Computed values

RPBE on rescaled r2SCAN geometries gives a freestanding 0.77 nm (100) film of Ir in Fm-3m (4 atomic planes, ordered array of 6.7 F adatoms per nm² on the upper surface, at 300 K, current flow in the [011] direction) (remark: not checked against measurements) a G_ball/W of 14.3 G₀/nm, a Sharvin conductance per unit area of 1.42 ×10¹⁵ S/m², a bulk-normalized ballistic conductance per area of 0.713, a fraction of bulk conductivity at the same constant scattering time of 0.400 and a ballistic conductance normalized to the clean-film value in the same crystallographic direction of 0.650.

r2SCAN predicts that a freestanding 1.88 nm (10-10) film of Ru in P63/mmc (conduction along [0001] at 300 K, 16 layers of atoms, each face ending in Ru and cut 0.78 Å above the layer beneath) (remark: not checked against measurements; magnetic here, unlike the bulk, perhaps spuriously; functionals differ widely on its moments) has a G_ball/W of 26.9 G₀/nm, a Sharvin conductance per unit area of 1.11 ×10¹⁵ S/m², a bulk-normalized ballistic conductance per area of 0.661, a fraction of bulk conductivity at the same constant scattering time of 0.432 and a percentage of ballistic conductance carried by majority-spin electrons of 52 %.

RPBE on rescaled r2SCAN geometries gives a free-standing 3.06 nm thick (111) film of TiN in Fm-3m (25 atomic layers, both faces Ti-terminated, 300 K, current along [10-1]) (remark: not checked against measurements) a G_ball/W of 27.6 G₀/nm, a Sharvin conductance per unit area of 0.694 ×10¹⁵ S/m², a bulk-normalized ballistic conductance per area of 0.564, a fraction of bulk conductivity at the same constant scattering time of 0.354 and a percentage of ballistic conductance carried by majority-spin electrons of 49 %.

RPBE on rescaled r2SCAN geometries gives a freestanding 1.95 nm (001) film of WSi2 in I4/mmm (15-atomic-layer slab, both surfaces Si-terminated, unrelaxed spacing of 1.29 Å to the subsurface W layer, T = 300 K, transport along [010]) (remark: not checked against measurements) a G_ball/W of 6.35 G₀/nm, a Sharvin conductance per unit area of 0.250 ×10¹⁵ S/m², a bulk-normalized ballistic conductance per area of 1.91 and a fraction of bulk conductivity at the same constant scattering time of 1.35.